AsPI6 (R3, no. 146) by LDA (VWN) => mean electron effective mass 0.43 electron masses